First-principles data

At the PBEsol on HSE06 geometries level, a S–vacancy defect pair (S_N–Va_Ga) in wurtzite gallium(III) nitride (charge 0, spin 1, about C1 symmetry, nucleus: Ga with 4 N at 1.93 to 1.97 Å, 1.93 Å from the atom with the most spin) (remark: the isotropic part lacks core polarization) shows an A_iso(⁶⁹Ga) of -38.7 MHz and a dipolar hyperfine coupling T(⁶⁹Ga) (A∥ = A_iso + 2T) of 0.67 MHz.